Calculated properties

r2SCAN meta-GGA predicts that F at the fcc Cu Σ5 (210)[001] symmetric tilt GB (one solute atom per 0.86 nm²) (remark: only its sign was checked against measurements) has a ΔW_sep per solute atom (Rice-Wang), as-cleaved solute site, negative for embrittlement of -1.41 eV and a change in the Griffith work of interfacial separation due to the solute (solute left at the site where cleavage finds it) of -0.26 J m⁻².